DFT results

At the rev-vdW-DF2 level, VReSe4 in P-6m2 shows a net magnetic moment of 0.16 μB per atom.
According to DFT (LDA), scandium tantalate in P-4m2, tetragonal has a formation energy of -3.50 eV per atom.
According to DFT (LDA), SbAsNb2O8 in P1 has a volume of 12.4 Å³ per atom.
At the rVV10 level, FeSe2TaTe2 in P-6m2, hexagonal shows a volume of 23.7 Å³ per atom.